compound; symmetry; case; functional; remark; result; lab value
ThSi2-type YSi₂; -; +1.5% equibiaxial strain in (001), other strain components zero; rev-vdW-DF2; -; theoretical band gap Eg 0.00 eV; unstrained YSi2 (phase not stated): band gap 0 eV (metallic, no gap)
monoclinic ordered Sn₀.₂₅Si₀.₁₂₅Ge₀.₆₂₅; Cm, #8; -; SCAN; doubtful: it includes the strain energy of another functional's geometry; formation enthalpy 0.06 eV atom⁻¹; -
tetragonal Sn₂HgMgAs₄; I4̄, #82; -; DFT-HSE06; -; theoretical min. direct gap 0.412 eV; -
VCu; Pm-3m; on the lattice of VRu; DFT-PBEsol; -; theoretical band gap Eg 0.00 eV; -
rhombohedral TlCdPSe; R3m, #160; -; PET-MAD-S 1.6 (machine-learned potential); -; formation enthalpy -0.29 eV atom⁻¹; -
cubic Cu₃V; Pm3̄m, #221; -; DFT-PBEsol; -; formation enthalpy 0.26 eV atom⁻¹; -
rhombohedral Ti₃O; R3̄c, #167; -; DFT-HSE06; without LO-TO splitting; highest phonon wavenumber at q = 0 (without LO–TO splitting) 544 cm^-1; -
trigonal ZnMg₅S₂Te₄; P3m1, #156; -1.2% (0001) biaxial strain; DFT-PBEsol; -; softest optical mode frequency at q = 0 (negative if unstable) 20.93 cm^-1; -
rhombohedral WBaF₆; R3̄m, #166; -; DFT-r2SCAN; doubtful: the gap is so narrow that the bands may be inverted; CBM effective mass 7.03 m_0; -
tetragonal Ag₂Au₃; I4/mmm, #139; -; EAM (force field); without LO-TO splitting; highest phonon wavenumber at q = 0 (without LO–TO splitting) 148 cm^-1; -
monoclinic TaLuS₄; C2/c, #15; +1% strain applied along the [001] axis; DFT-HSE06; -; softest optical mode frequency at q = 0 (negative if unstable) 69.44 cm^-1; -
HfTi2Ag3; P4/mmm; -; DFT-PBEsol; -; formation enthalpy 0.06 eV atom⁻¹; -
hexagonal Nb₅HfN₆; P6̄m2, #187; -; r²SCAN+SOC; -; formation enthalpy -1.39 eV atom⁻¹; -
rhombohedral Zn₃Mg₂S₄Se; R3m, #160; -; DFT-HSE06; -; theoretical band gap Eg 3.00 eV; -
rhombohedral Sr₂AsCl; R3̄m, #166; +1% (0001) biaxial strain; vdW-DF2; -; "energy relative to the unstrained structure 1.061 meV atom⁻¹; ⟨σ∥⟩ (tension positive) 0.602 GPa"; -
cubic GaCu₂Mn; Fm3̄m, #225; -; DFT-HSE06; -; K0 105 GPa; -